First-principles data

r2SCAN, from the optical spectrum gives MgPdAl intermetallic (No. 62) a plasma frequency of the conduction electrons of 5.81 eV. r2SCAN, from the optical spectrum predicts that KNi2Te2 (potassium nickel telluride) (No. 139) has a plasma frequency of the conduction electrons of 2.59 eV. r2SCAN+rVV10, from the optical spectrum predicts that stumpflite (PtSb) (wavelength: 633, thickness: 10) has a plasma frequency of the conduction electrons of 6.54 eV. r2SCAN, from the optical spectrum predicts that Hf6Cu8Be15 intermetallic (No. 225) has a plasma frequency of the conduction electrons of 3.14 eV. r2SCAN, from the optical spectrum gives BaPtIn2 intermetallic (No. 63) a plasma frequency of the conduction electrons of 3.78 eV. r2SCAN, from the optical spectrum gives Mg3Pt3SnSb2 (Imm2) a plasma frequency of the conduction electrons of 5.71 eV. r2SCAN, from the optical spectrum predicts that Y7In3C2 (yttrium indium carbide) (No. 65) has a plasma frequency of the conduction electrons of 1.59 eV. r2SCAN+rVV10, from the optical spectrum gives Sr14C38P7 (No. 147) (wavelength: 633, thickness: 10) a plasma frequency of the conduction electrons of 3.64 eV. r2SCAN, from the optical spectrum gives TiSCl (No. 59) (wavelength: 443, thickness: 10) a plasma frequency of the conduction electrons of 3.65 eV. r2SCAN, from the optical spectrum gives SrPtCd intermetallic (No. 62) a plasma frequency of the conduction electrons of 4.01 eV. r2SCAN, from the optical spectrum gives Ca2ThS3 (calcium thorium sulfide) (No. 12) a plasma frequency of the conduction electrons of 3.43 eV. r2SCAN, from the optical spectrum predicts that NaBa2Cu3As3 (sodium barium copper arsenide) (No. 189) (wavelength: 1550, thickness: 10) has a plasma frequency of the conduction electrons of 3.00 eV. PBE, from the optical spectrum gives AcPt2 intermetallic (No. 191) (wavelength: 633, thickness: 10) a plasma frequency of the conduction electrons of 3.62 eV. PBEsol, from the optical spectrum predicts that CaAu3P2 (P63/mmc) (wavelength: 633, thickness: 10) has a plasma frequency of the conduction electrons of 3.86 eV. r2SCAN, from the optical spectrum predicts that LiTaNbS4 (lithium tantalum niobium sulfide) (No. 10) (wavelength: 633, thickness: 10) has a plasma frequency of the conduction electrons of 4.24 eV. PBEsol, from the optical spectrum predicts that LuFe2Si2 (lutetium iron silicide) (No. 139) (wavelength: 633, thickness: 10) has a plasma frequency of the conduction electrons of 3.77 eV. r2SCAN, from the optical spectrum predicts that K3RhAs (P4/nmm) has a plasma frequency of the conduction electrons of 3.00 eV. PBEsol, from the optical spectrum predicts that SrCa2Hg2 intermetallic (No. 139) (wavelength: 532, thickness: 10) has a plasma frequency of the conduction electrons of 4.14 eV. r2SCAN, from the optical spectrum predicts that pyrite-type SiAs2 has a plasma frequency of the conduction electrons of 3.07 eV. r2SCAN, from the optical spectrum predicts that Sn3Sb2Te3 (No. 123) has a plasma frequency of the conduction electrons of 2.04 eV. r2SCAN, from the optical spectrum gives SrPdHg2 intermetallic (No. 63) a plasma frequency of the conduction electrons of 4.53 eV. r2SCAN+rVV10, from the optical spectrum gives Hf4CN2S2 (No. 164) a plasma frequency of the conduction electrons of 4.01 eV. r2SCAN, from the optical spectrum predicts that MoFeP2 (molybdenum iron phosphide) (No. 194) has a plasma frequency of the conduction electrons of 3.18 eV. r2SCAN, from the optical spectrum gives PbTlTe2Cl2 (No. 99) (wavelength: 1550, thickness: 10) a plasma frequency of the conduction electrons of 5.29 eV.